{"formula": "HF-assisted hydrolysis of the Si–Cl bond in Si(OH)₃-Cl in aqueous solution", "case": "3 further explicit waters, etchant at 1 mol/L, direct path with no adduct", "xc": "ωB97M-V/C-PCM//B3LYP-D4", "remark": "this method missed its lab check", "reactant-complex free energy at 25 °C, referenced to the free reactants [kJ mol⁻¹]": 21.4}
{"formula": "reaction of Sn(CH₃)(OH)₂-OSn(OH)₂CH₃ with HF₂⁻ in water breaking the Sn-O bond (cluster model of a tin-oxo resist)", "case": "3 further explicit waters, etchant at 1 mol/L, a path on which the metal first binds the new group", "xc": "ωB97M-V/SMD//B3LYP-D4", "remark": "this method missed its lab check; includes the metal's uptake of water; the metal may hold too few waters; forms with a further bridge, which can be much lower, were left out", "reactant-complex free energy at 25 °C, referenced to the free reactants [kJ mol⁻¹]": -3.0, "free energy of intermediate 1 (bond not yet cleaved, new ligand other than water bound to the metal) at 25 °C with respect to the separated reactants [kJ mol⁻¹]": -42.3, "G_rel(TS2) at 25 °C (Sn–F bond making, isolated reactants = 0) [kJ mol⁻¹]": -22.1, "Gibbs free energy of the second intermediate (bond intact, new non-water ligand on the metal) relative to the separated reactants at 25 °C [kJ mol⁻¹]": -65.8, "Gibbs free energy of TS3 (Sn-O bond cleavage) relative to the separated reactants at 25 °C [kJ mol⁻¹]": -39.1, "ΔG of the product complex vs. separated reactants (25 °C) [kJ mol⁻¹]": -50.8}
{"formula": "aqueous HF + H₃O⁺ etch step on an oxidized Ti nitride surface (cluster TiF₃-NHTi(OH)₃, Ti-N bond broken)", "case": "3 further explicit waters, etchant at 1 mol/L, its parts already together, a path on which the metal first binds the new group", "xc": "LC-ωPBE-D3(BJ)/SMD//B3LYP-D4", "remark": "this method missed its lab check; includes the metal's uptake of water; the metal may hold too few waters; forms with a further bridge, which can be much lower, were left out", "reactant-complex free energy at 25 °C, referenced to the free reactants [kJ mol⁻¹]": -91.8, "ΔG‡(TS1) vs. separated reactants (Ti–F formation, 25 °C) [kJ mol⁻¹]": -74.5, "free energy of intermediate 1 (bond not yet cleaved, new ligand other than water bound to the metal) at 25 °C with respect to the separated reactants [kJ mol⁻¹]": -80.2, "Gibbs free energy of the second intermediate (bond intact, new non-water ligand on the metal) relative to the separated reactants at 25 °C [kJ mol⁻¹]": -131.0, "Gibbs energy of the third activated complex (breaking of the Ti-N bond and transfer of H) minus that of the separated reactants at 25 °C [kJ mol⁻¹]": -81.3, "ΔG of the product complex vs. separated reactants (25 °C) [kJ mol⁻¹]": -202.7}
{"formula": "ClO⁻ oxidation of the Si–H bond in Si(OSiH₃)₂(SiH₃)-H in water (cluster model of native oxide on Si)", "case": "3 further explicit waters, etchant at 1 mol/L, multistep oxidation", "xc": "LC-ωPBE-D3(BJ)/SMD//B3LYP-D4", "remark": "this method missed its lab check", "reactant-complex free energy at 25 °C, referenced to the free reactants [kJ mol⁻¹]": 40.2, "relative Gibbs energy of the intermediate adduct (25 °C, separated reactants taken as zero) [kJ mol⁻¹]": 29.9, "Gibbs energy of TS II relative to the separated reactants, H–O bond formation, Si–H bond cleavage and O–Cl bond cleavage, 25 °C [kJ mol⁻¹]": 86.8, "ΔG of the product complex vs. separated reactants (25 °C) [kJ mol⁻¹]": -406.1}
{"formula": "Si(NH₂)F₂-N(SiH₃)₂ + NH₄⁺/HF₂⁻ reaction in water (Si–N cleavage, silicon nitride cluster model)", "case": "3 further explicit waters, etchant at 1 mol/L, its parts already together, associative path", "xc": "ωB97M-V/SMD//B3LYP-D4", "remark": "this method missed its lab check", "reactant-complex free energy at 25 °C, referenced to the free reactants [kJ mol⁻¹]": 32.8, "free-energy difference at 25 °C (first intermediate, an adduct, minus separated reactants) [kJ mol⁻¹]": -0.6, "ΔG of TS2 vs. separated reactants (H transfer, 25 °C) [kJ mol⁻¹]": 2.9, "relative Gibbs energy of the adduct INT2 (25 °C, separated reactants as zero) [kJ mol⁻¹]": -27.3, "free-energy change at 25 °C on going from the isolated reactants to the third transition state (formation of the Si-F bond) [kJ mol⁻¹]": -18.3, "ΔG(INT3, adduct) vs. separated reactants at 25 °C [kJ mol⁻¹]": -75.5}
{"formula": "aqueous oxidation of the Si-Si bond of SiF3-SiH2CH3 (a cluster model of carbon-doped silicon) by HO2⁻", "case": "3 further explicit waters, etchant at 1 mol/L, multistep oxidation", "xc": "r2SCAN-D4/SMD//B3LYP-D4", "remark": "this method missed its lab check", "reactant-complex free energy at 25 °C, referenced to the free reactants [kJ mol⁻¹]": 16.0, "relative Gibbs energy of the intermediate adduct (25 °C, separated reactants taken as zero) [kJ mol⁻¹]": -48.8, "Gibbs free energy change from the free reactants to the second transition state (Si–O bond forms as the Si–Si and O–O bonds break) at 25 °C [kJ mol⁻¹]": -48.3, "ΔG of the product complex vs. separated reactants (25 °C) [kJ mol⁻¹]": -600.4}
{"formula": "F⁻ attack on a GeH₂(SiH₃)-SiH₃ cluster representing SiGe with Ge–Si bond rupture in aqueous medium", "case": "4 further explicit waters, etchant at 1 mol/L, direct path with no adduct", "xc": "ωB97M-V/C-PCM//B3LYP-D4", "remark": "this method missed its lab check", "reactant-complex free energy at 25 °C, referenced to the free reactants [kJ mol⁻¹]": 35.1, "Gibbs energy of the first transition state relative to the separated reactants (Ge-F forms, Ge-O forms and Ge-Si breaks, 25 °C) [kJ/mol]": 163.8, "free energy at 25 °C of the bond-cleaved intermediate with a new group on the centre, relative to the isolated reactants [kJ mol⁻¹]": 153.1, "Gibbs free energy of TS2 (Ge–F bond cleavage with H transfer) relative to the separated reactants at 25 °C [kJ mol⁻¹]": 160.0, "ΔG of the product complex vs. separated reactants (25 °C) [kJ mol⁻¹]": 43.7}
{"formula": "H₃PO₄-mediated Si–Ge bond hydrolysis in Si(GeH₃)₂(OH)–GeH₃ (SiGe cluster model) in water", "case": "3 further explicit waters, etchant at 1 mol/L, direct path with no adduct", "xc": "r2SCAN-D4/SMD//B3LYP-D4", "remark": "this method missed its lab check", "reactant-complex free energy at 25 °C, referenced to the free reactants [kJ mol⁻¹]": 3.1, "free energy of activation for the first step (Si–O bond formation with Si–Ge bond scission and H transfer) measured from the separated reactants at 25 °C [kJ mol⁻¹]": 94.4, "free energy at 25 °C of the bond-cleaved intermediate with a new group on the centre, relative to the isolated reactants [kJ mol⁻¹]": 74.2, "relative Gibbs energy of TS2 (2 H transfers, 25 °C, separated reactants = 0) [kJ mol⁻¹]": 64.3, "ΔG of the product complex vs. separated reactants (25 °C) [kJ mol⁻¹]": -51.0}
{"formula": "aqueous Ge–Si oxidation reaction between H₂O₂ and the GeH₂(SiH₃)–SiH₃ molecular cluster model of SiGe", "case": "1 further explicit water, etchant at 1 mol/L, multistep oxidation", "xc": "ωB97M-V/C-PCM//B3LYP-D4", "remark": "this method missed its lab check", "reactant-complex free energy at 25 °C, referenced to the free reactants [kJ mol⁻¹]": 34.5, "ΔG‡(TS1) vs. separated reactants (Si–O formation, 25 °C) [kJ mol⁻¹]": 151.4, "free energy ΔG_int at 25 °C of the reaction intermediate prior to bond scission relative to the free reactants [kJ mol⁻¹]": 149.7, "Gibbs energy of the second transition state relative to the separated reactants (Ge-O forms, Ge-Si breaks and O-O breaks, 25 °C) [kJ/mol]": 143.3, "ΔG of the product complex vs. separated reactants (25 °C) [kJ mol⁻¹]": -392.4}
{"formula": "Si-N cleavage reaction in silicon nitride wet etching by aqueous HF₂⁻ (model cluster SiF₃-NHSiH₃)", "case": "1 further explicit water, etchant at 1 mol/L, associative path", "xc": "LC-ωPBE-D3(BJ)/SMD//B3LYP-D4", "remark": "this method missed its lab check; with so few waters the separated reactants lie too high, so the etchant seems too reactive", "reactant-complex free energy at 25 °C, referenced to the free reactants [kJ mol⁻¹]": 23.3, "free-energy difference at 25 °C (first intermediate, an adduct, minus separated reactants) [kJ mol⁻¹]": -19.5, "G(TS2) − G(separated reactants) at 25 °C (TS2: Si–O formation + 2 H transfers) [kJ mol⁻¹]": 11.0, "relative Gibbs energy of the adduct INT2 (25 °C, separated reactants as zero) [kJ mol⁻¹]": -49.8, "Gibbs free energy of TS3 (Si-N bond cleavage) relative to the separated reactants at 25 °C [kJ mol⁻¹]": -20.6, "ΔG of the product complex vs. separated reactants (25 °C) [kJ mol⁻¹]": -58.0}
{"formula": "Si–O bond cleavage in Si(OH)F₂-OSiH₃ (a cluster model of SiO₂) by OH⁻ in aqueous solution", "case": "4 further explicit waters, etchant at 1 mol/L, associative path", "xc": "ωB97M-V/C-PCM//B3LYP-D4", "remark": "this method missed its lab check", "reactant-complex free energy at 25 °C, referenced to the free reactants [kJ mol⁻¹]": -41.7, "Gibbs free energy of the first transition state (Si-O bond formation and H transfer) relative to the separated reactants at 25 °C [kJ mol⁻¹]": 10.9, "free-energy difference at 25 °C (first intermediate, an adduct, minus separated reactants) [kJ mol⁻¹]": 7.8, "relative Gibbs energy of the adduct INT2 (25 °C, separated reactants as zero) [kJ mol⁻¹]": -57.0, "Gibbs free energy of TS3 (Si-O bond cleavage) relative to the separated reactants at 25 °C [kJ mol⁻¹]": 0.3, "ΔG of the product complex vs. separated reactants (25 °C) [kJ mol⁻¹]": -32.2}
{"formula": "aqueous cleavage of the Si-O bond of SiF-O at a corner of the prism Si6O9, on the edge between its two triangles, whose other corners bear H (a cluster model of SiO2) by OH⁻", "case": "3 further explicit waters, etchant at 1 mol/L, associative path", "xc": "LC-ωPBE-D3(BJ)/SMD//B3LYP-D4", "remark": "this method missed its lab check", "reactant-complex free energy at 25 °C, referenced to the free reactants [kJ mol⁻¹]": 40.5, "Gibbs free energy of the first transition state (Si-O bond formation and H transfer) relative to the separated reactants at 25 °C [kJ mol⁻¹]": 52.6, "relative Gibbs energy of the intermediate adduct (25 °C, separated reactants taken as zero) [kJ mol⁻¹]": -43.7, "free energy of the second transition state (Si–O bond breaking) relative to the isolated reactants at 25 °C [kJ mol⁻¹]": 6.6, "ΔG of the product complex vs. separated reactants (25 °C) [kJ mol⁻¹]": -38.3}
{"formula": "scission of the Si-O bond of Si(CH₂Cl)(CH₃)₂-OSiH₃ by water with the help of H₃PO₄ in aqueous medium, with Si(CH₂Cl)(CH₃)₂-OSiH₃ a cluster model of a silylated oxide or low-k film", "case": "3 further explicit waters, etchant at 1 mol/L, direct path with no adduct", "xc": "ωB97M-V/SMD//B3LYP-D4", "remark": "this method missed its lab check", "reactant-complex free energy at 25 °C, referenced to the free reactants [kJ mol⁻¹]": 23.6, "Gibbs energy of activation Δ‡G at 25 °C referenced to the separated reactants (Si–O bond making and breaking, 4 hydrogen transfers) [kJ mol⁻¹]": 103.6, "ΔG of the product complex vs. separated reactants (25 °C) [kJ mol⁻¹]": 36.9}
{"formula": "the aqueous cleavage of the Si-O bond of Si(OSiH3)(OH)2-OH (a cluster model of SiO2) by HF with H3PO4", "case": "3 further explicit waters, etchant at 1 mol/L, its parts already together, associative path", "xc": "LC-ωPBE-D3(BJ)/SMD//B3LYP-D4", "remark": "this method missed its lab check", "reactant-complex free energy at 25 °C, referenced to the free reactants [kJ mol⁻¹]": 23.9, "Gibbs free energy of the first transition state (Si-F bond formation and H transfer) relative to the separated reactants at 25 °C [kJ mol⁻¹]": 58.2, "free-energy difference at 25 °C (first intermediate, an adduct, minus separated reactants) [kJ mol⁻¹]": 32.6, "ΔG of TS2 vs. separated reactants (H transfer, 25 °C) [kJ mol⁻¹]": 36.0, "relative Gibbs energy of the adduct INT2 (25 °C, separated reactants as zero) [kJ mol⁻¹]": 36.1, "Gibbs free energy of TS3 (Si-O bond cleavage) relative to the separated reactants at 25 °C [kJ mol⁻¹]": 51.4}
{"formula": "attack of H₃PO₄(aq) that breaks the Si–N bond of Si(NH₂)₃-NH₂ (a cluster representing silicon nitride)", "case": "6 further explicit waters, etchant at 1 mol/L, associative path", "xc": "LC-ωPBE-D3(BJ)/SMD//B3LYP-D4", "remark": "this method missed its lab check", "reactant-complex free energy at 25 °C, referenced to the free reactants [kJ mol⁻¹]": -23.6, "Gibbs free energy of the first transition state (Si-O bond formation and H transfer) relative to the separated reactants at 25 °C [kJ mol⁻¹]": -4.7, "relative Gibbs energy of the intermediate adduct (25 °C, separated reactants taken as zero) [kJ mol⁻¹]": -91.7, "free energy of the second transition state (Si–N bond breaking) relative to the isolated reactants at 25 °C [kJ mol⁻¹]": -43.7, "ΔG of the product complex vs. separated reactants (25 °C) [kJ mol⁻¹]": -111.5}
{"formula": "the aqueous cleavage of the Si-N bond of Si(NH2)F2-N(SiH3)2 (a cluster model of silicon nitride) by HO2⁻ (keeping its O-O bond)", "case": "3 further explicit waters, etchant at 1 mol/L, associative path", "xc": "ωB97M-V/SMD//B3LYP-D4", "remark": "this method missed its lab check", "reactant-complex free energy at 25 °C, referenced to the free reactants [kJ mol⁻¹]": 24.0, "free-energy difference at 25 °C (first intermediate, an adduct, minus separated reactants) [kJ mol⁻¹]": -33.0, "relative Gibbs energy of TS2 (2 H transfers, 25 °C, separated reactants = 0) [kJ mol⁻¹]": 0.4, "relative Gibbs energy of the adduct INT2 (25 °C, separated reactants as zero) [kJ mol⁻¹]": -11.6, "ΔG(INT3, adduct) vs. separated reactants at 25 °C [kJ mol⁻¹]": -1.0, "Gibbs free energy of the fourth intermediate (adduct) relative to the separated reactants at 25 °C [kJ mol⁻¹]": -61.3}
{"formula": "the aqueous cleavage of the Si-Si bond of SiH2(SiH3)-SiH3 (a cluster model of silicon) by F⁻", "case": "4 further explicit waters, etchant at 1 mol/L, associative path", "xc": "PBE0-D3(BJ)/SMD//B3LYP-D4", "remark": "this method missed its lab check", "reactant-complex free energy at 25 °C, referenced to the free reactants [kJ mol⁻¹]": 33.6, "ΔG‡(TS1) vs. separated reactants (Si–F formation, 25 °C) [kJ mol⁻¹]": 66.7, "free-energy difference at 25 °C (first intermediate, an adduct, minus separated reactants) [kJ mol⁻¹]": 54.5, "Gibbs energy of the second transition state relative to the separated reactants (Si-O forms and Si-Si breaks, 25 °C) [kJ/mol]": 111.5, "free energy of intermediate 2, with the bond cleaved and a new group on the centre, relative to the isolated reactants at 25 °C [kJ mol⁻¹]": 99.6, "ΔG(separated reactants → TS3) at 25 °C with 2 H transfers in TS3 [kJ mol⁻¹]": 109.3}
{"formula": "aqueous cleavage of the Si-O bond of Si-OH at a bridgehead of the cage Si(OSiH2O)3SiH (a cluster model of SiO2) by water", "case": "3 further explicit waters, in pure water, associative path", "xc": "LC-ωPBE-D3(BJ)/SMD//B3LYP-D4", "remark": "this method missed its lab check", "reactant-complex free energy at 25 °C, referenced to the free reactants [kJ mol⁻¹]": 16.0, "free-energy difference at 25 °C (first intermediate, an adduct, minus separated reactants) [kJ mol⁻¹]": 50.1, "relative Gibbs energy of the adduct INT2 (25 °C, separated reactants as zero) [kJ mol⁻¹]": 83.7, "ΔG(INT3, adduct) vs. separated reactants at 25 °C [kJ mol⁻¹]": 46.8, "free energy of the Si–O bond-breaking transition state TS4 relative to the isolated reactants at 25 °C [kJ mol⁻¹]": 50.2, "ΔG of the product complex vs. separated reactants (25 °C) [kJ mol⁻¹]": 16.3}
{"formula": "aqueous-phase HO₂⁻ oxidation of the Si-H bond, with SiH(NH₂)₂-H as a cluster model of hydrogen-rich nitride or polysilazane", "case": "3 further explicit waters, etchant at 1 mol/L, multistep oxidation", "xc": "LC-ωPBE-D3(BJ)/SMD//B3LYP-D4", "remark": "this method missed its lab check", "reactant-complex free energy at 25 °C, referenced to the free reactants [kJ mol⁻¹]": 16.3, "Gibbs free energy of the first transition state (Si-O bond formation and H transfer) relative to the separated reactants at 25 °C [kJ mol⁻¹]": 39.1, "free-energy difference at 25 °C (first intermediate, an adduct, minus separated reactants) [kJ mol⁻¹]": 23.3, "ΔG of TS2 vs. separated reactants (H transfer, 25 °C) [kJ mol⁻¹]": 27.0, "relative Gibbs energy of the adduct INT2 (25 °C, separated reactants as zero) [kJ mol⁻¹]": -4.7, "free-energy change from the separated reactants to the third transition state at 25 °C (formation of the Si-O bond and transfer of 2 H) [kJ mol⁻¹]": 59.5}
{"formula": "In–N bond cleavage in In(NH₂)₂(NH₃)-NHIn(NH₂)₂(NH₃) (a cluster model of InN) by OH⁻ in aqueous solution", "case": "3 further explicit waters, etchant at 1 mol/L, hydrolysis", "xc": "LC-ωPBE-D3(BJ)/SMD//B3LYP-D4", "remark": "this method missed its lab check; includes the metal's uptake of water; the metal may hold too few waters; forms with a further bridge, which can be much lower, were left out", "reactant-complex free energy at 25 °C, referenced to the free reactants [kJ mol⁻¹]": -106.0, "Gibbs energy of activation Δ‡G from separated reactants (indium–nitrogen bond cleavage, T = 25 °C) [kJ mol⁻¹]": -61.5, "ΔG of the product complex vs. separated reactants (25 °C) [kJ mol⁻¹]": -94.0}
{"formula": "aqueous H₂O₂ oxidation, with HCl participating, of the Ge–Si bond in a cluster mimicking SiGe (GeH(SiH₃)(OH)-SiH₃)", "case": "3 further explicit waters, etchant at 1 mol/L, its parts already together, multistep oxidation", "xc": "r2SCAN-D4/SMD//B3LYP-D4", "remark": "this method missed its lab check", "reactant-complex free energy at 25 °C, referenced to the free reactants [kJ mol⁻¹]": 9.7, "ΔG_TS1 vs. isolated reactants (Si–O bond making plus 2 H transfers, T = 25 °C) [kJ mol⁻¹]": 65.9, "ΔG for forming the first intermediate from the separated reactants at 25 °C, prior to bond cleavage [kJ mol⁻¹]": 58.8, "free energy of the second transition state (Ge–Si bond breaking) relative to the isolated reactants at 25 °C [kJ mol⁻¹]": 75.1, "Gibbs free energy of the second intermediate (bond cleaved, nothing in its place) relative to the separated reactants at 25 °C [kJ mol⁻¹]": 52.5, "Gibbs energy of the third transition state relative to the separated reactants (Ge-O forms, O-O breaks and H transfer, 25 °C) [kJ/mol]": 74.6}
{"formula": "the aqueous cleavage of the Mo-O bond of MoO2(OH)-OMoO2OH (a cluster model of MoO3) by HF", "case": "4 further explicit waters, etchant at 1 mol/L, a path on which the metal first binds the new group", "xc": "ωB97M-V/SMD//B3LYP-D4", "remark": "this method missed its lab check; includes the metal's uptake of water; the metal may hold too few waters; forms with a further bridge, which can be much lower, were left out", "reactant-complex free energy at 25 °C, referenced to the free reactants [kJ mol⁻¹]": 10.3, "Gibbs free energy of the first transition state (Mo-F bond formation and H transfer) relative to the separated reactants at 25 °C [kJ mol⁻¹]": 16.9, "free energy at 25 °C of the intermediate with the bond unbroken and a new non-aqua ligand on the metal centre, relative to the isolated reactants [kJ mol⁻¹]": -29.7, "Gibbs free energy of TS2 (Mo–O bond cleavage with H transfer) relative to the separated reactants at 25 °C [kJ mol⁻¹]": 25.4, "ΔG of the product complex vs. separated reactants (25 °C) [kJ mol⁻¹]": -3.7}
{"formula": "the aqueous cleavage of the Si-N bond of Si(NH2)(OH)2-NHSiH3 (a cluster model of silicon nitride) by F⁻ with NH4⁺", "case": "3 further explicit waters, etchant at 1 mol/L, its parts already together, associative path", "xc": "ωB97M-V/C-PCM//B3LYP-D4", "remark": "this method missed its lab check", "reactant-complex free energy at 25 °C, referenced to the free reactants [kJ mol⁻¹]": 26.4, "ΔG‡(TS1) vs. separated reactants (Si–F formation, 25 °C) [kJ mol⁻¹]": 43.5, "free-energy difference at 25 °C (first intermediate, an adduct, minus separated reactants) [kJ mol⁻¹]": 21.6, "ΔG of TS2 vs. separated reactants (H transfer, 25 °C) [kJ mol⁻¹]": 44.7, "relative Gibbs energy of the adduct INT2 (25 °C, separated reactants as zero) [kJ mol⁻¹]": 13.3, "Gibbs energy of the third activated complex (breaking of the Si-N bond and transfer of H) minus that of the separated reactants at 25 °C [kJ mol⁻¹]": 20.6}
{"formula": "aqueous H₂O₂/F⁻ oxidation of the Si-Ge bond in a Si(OH)₃-GeH₃ cluster representing SiGe", "case": "3 further explicit waters, etchant at 1 mol/L, its parts already together, multistep oxidation", "xc": "PBE0-D3(BJ)/SMD//B3LYP-D4", "remark": "this method missed its lab check", "reactant-complex free energy at 25 °C, referenced to the free reactants [kJ mol⁻¹]": -3.3, "ΔG‡(TS1) vs. separated reactants (Si–F formation, 25 °C) [kJ mol⁻¹]": 32.5, "free-energy difference at 25 °C (first intermediate, an adduct, minus separated reactants) [kJ mol⁻¹]": 20.9, "free energy of the second transition state (Si–Ge bond breaking) relative to the isolated reactants at 25 °C [kJ mol⁻¹]": 32.1, "free energy of intermediate 2, with the bond cleaved and a new group on the centre, relative to the isolated reactants at 25 °C [kJ mol⁻¹]": -3.1, "Gibbs energy of the third transition state relative to the separated reactants (Ge-O forms, O-O breaks and H transfer, 25 °C) [kJ/mol]": 44.4}
{"formula": "Si–Ge bond cleavage in SiH₂(GeH₃)-GeH₃ (a cluster model of SiGe) by OH⁻ in aqueous solution", "case": "6 further explicit waters, etchant at 1 mol/L, associative path", "xc": "ωB97M-V/C-PCM//B3LYP-D4", "remark": "this method missed its lab check", "reactant-complex free energy at 25 °C, referenced to the free reactants [kJ mol⁻¹]": 44.4, "ΔG‡(TS1) vs. separated reactants (Si–O formation, 25 °C) [kJ mol⁻¹]": 49.0, "free-energy difference at 25 °C (first intermediate, an adduct, minus separated reactants) [kJ mol⁻¹]": 19.2, "free energy of the second transition state (Si–Ge bond breaking) relative to the isolated reactants at 25 °C [kJ mol⁻¹]": 49.4, "free energy of intermediate 2, with the bond cleaved and a new group on the centre, relative to the isolated reactants at 25 °C [kJ mol⁻¹]": 9.9, "free energy of the H-transfer transition state TS3 relative to the isolated reactants at 25 °C [kJ mol⁻¹]": 19.2}
{"formula": "Si–O bond cleavage in Si(OSiH₃)(OH)₂-OSiH₃ (a cluster model of SiO₂) by OH⁻ in aqueous solution", "case": "2 further explicit waters, etchant at 1 mol/L, associative path", "xc": "r2SCAN-D4/SMD//B3LYP-D4", "remark": "this method missed its lab check", "reactant-complex free energy at 25 °C, referenced to the free reactants [kJ mol⁻¹]": -30.9, "Gibbs free energy of the first transition state (Si-O bond formation and H transfer) relative to the separated reactants at 25 °C [kJ mol⁻¹]": 23.8, "relative Gibbs energy of the intermediate adduct (25 °C, separated reactants taken as zero) [kJ mol⁻¹]": -10.5, "free energy of the second transition state (Si–O bond breaking) relative to the isolated reactants at 25 °C [kJ mol⁻¹]": 14.1, "ΔG of the product complex vs. separated reactants (25 °C) [kJ mol⁻¹]": -35.1}
{"formula": "Si–N bond cleavage in Si(CH₃)(OH)₂-NHSiH₃ (SiCN cluster model) by two HF molecules in aqueous solution", "case": "3 further explicit waters, etchant at 1 mol/L, its parts already together, associative path", "xc": "ωB97M-V/C-PCM//B3LYP-D4", "remark": "this method missed its lab check", "reactant-complex free energy at 25 °C, referenced to the free reactants [kJ mol⁻¹]": 24.1, "ΔG‡(TS1) vs. separated reactants (Si–F formation, 25 °C) [kJ mol⁻¹]": 41.4, "relative Gibbs energy of the intermediate adduct (25 °C, separated reactants taken as zero) [kJ mol⁻¹]": 3.8, "free energy of the second transition state (Si–N bond breaking) relative to the isolated reactants at 25 °C [kJ mol⁻¹]": 5.9, "ΔG of the product complex vs. separated reactants (25 °C) [kJ mol⁻¹]": -42.3}
{"formula": "the aqueous oxidation of the In-As bond of In(OH)2(H2O)-AsH2 (a cluster model of InAs) by H2O2", "case": "no further explicit waters, etchant at 1 mol/L, multistep oxidation", "xc": "PBE0-D3(BJ)/SMD//B3LYP-D4", "remark": "this method missed its lab check; includes the metal's uptake of water; the metal may hold too few waters", "reactant-complex free energy at 25 °C, referenced to the free reactants [kJ mol⁻¹]": -1.8, "Gibbs energy of the first transition state relative to the separated reactants (As-O forms, O-O breaks and H transfer, 25 °C) [kJ/mol]": 98.7, "relative Gibbs free energy of INT1 vs. separated reactants (bond intact, oxidant split, no new non-water group on the metal, 25 °C) [kJ mol⁻¹]": -235.5, "ΔG(Int2) relative to separated reactants at 25 °C, with intact bond and no new group except water on the metal following oxidant splitting [kJ mol⁻¹]": -253.0, "free-energy change at 25 °C on going from the isolated reactants to the third transition state (formation of the In-O bond) [kJ mol⁻¹]": -232.7, "Gibbs energy of the third intermediate relative to the separated reactants (with the bond whole and a new group other than water on the metal after the oxidant has split, 25 °C) [kJ/mol]": -242.2}
{"formula": "Mo–O bond cleavage in MoO₂(OH)-OMoO₂OH (a cluster model of MoO₃) by OH⁻ in aqueous solution", "case": "6 further explicit waters, etchant at 1 mol/L, hydrolysis", "xc": "ωB97M-V/C-PCM//B3LYP-D4", "remark": "this method missed its lab check; includes the metal's uptake of water; the metal may hold too few waters; forms with a further bridge, which can be much lower, were left out", "reactant-complex free energy at 25 °C, referenced to the free reactants [kJ mol⁻¹]": -130.2, "Gibbs energy of activation Δ‡G from separated reactants (molybdenum–oxygen bond cleavage, T = 25 °C) [kJ mol⁻¹]": -78.0, "ΔG of the product complex vs. separated reactants (25 °C) [kJ mol⁻¹]": -89.0}
{"formula": "Si–O cleavage reaction SiF₃–OSn(OH)₃ + F⁻ in water (tin silicate cluster model)", "case": "3 further explicit waters, etchant at 1 mol/L, associative path", "xc": "ωB97M-V/C-PCM//B3LYP-D4", "remark": "this method missed its lab check; includes the metal's uptake of water; the metal may hold too few waters; forms with a further bridge, which can be much lower, were left out", "reactant-complex free energy at 25 °C, referenced to the free reactants [kJ mol⁻¹]": -62.8, "ΔG‡(TS1) vs. separated reactants (Si–F formation, 25 °C) [kJ mol⁻¹]": -50.3, "free-energy difference at 25 °C (first intermediate, an adduct, minus separated reactants) [kJ mol⁻¹]": -72.8, "relative Gibbs energy of TS2 (2 H transfers, 25 °C, separated reactants = 0) [kJ mol⁻¹]": -42.0, "relative Gibbs energy of the adduct INT2 (25 °C, separated reactants as zero) [kJ mol⁻¹]": -67.5, "free-energy change at 25 °C on going from the isolated reactants to the third transition state (formation of the Si-O bond) [kJ mol⁻¹]": -50.4}
{"formula": "aqueous-phase B–O bond breaking in the BF₂-OSi(OH)₃ borosilicate-glass cluster model by two molecules of HF", "case": "3 further explicit waters, etchant at 1 mol/L, its parts already together, associative path", "xc": "ωB97M-V/SMD//B3LYP-D4", "remark": "this method missed its lab check", "reactant-complex free energy at 25 °C, referenced to the free reactants [kJ mol⁻¹]": 16.5, "ΔG_TS1 vs. isolated reactants (B–F bond making plus 3 H transfers, T = 25 °C) [kJ mol⁻¹]": 16.6, "free-energy difference at 25 °C (first intermediate, an adduct, minus separated reactants) [kJ mol⁻¹]": -36.1, "relative Gibbs energy of the adduct INT2 (25 °C, separated reactants as zero) [kJ mol⁻¹]": -24.1, "ΔG of the product complex vs. separated reactants (25 °C) [kJ mol⁻¹]": -59.9}
{"formula": "Si-N cleavage reaction in silicon nitride wet etching by aqueous OH⁻ (model cluster SiF₃-NHSiH₃)", "case": "1 further explicit water, etchant at 1 mol/L, associative path", "xc": "r2SCAN-D4/SMD//B3LYP-D4", "remark": "this method missed its lab check; with so few waters the separated reactants lie too high, so the etchant seems too reactive", "reactant-complex free energy at 25 °C, referenced to the free reactants [kJ mol⁻¹]": -29.0, "ΔG_TS1 vs. isolated reactants (Si–O bond making plus 2 H transfers, T = 25 °C) [kJ mol⁻¹]": 9.5, "relative Gibbs energy of the intermediate adduct (25 °C, separated reactants taken as zero) [kJ mol⁻¹]": -103.2, "free energy of the second transition state (Si–N bond breaking and 2 hydrogen transfers) with respect to the isolated reactants at 25 °C [kJ mol⁻¹]": -43.6, "ΔG of the product complex vs. separated reactants (25 °C) [kJ mol⁻¹]": -121.4}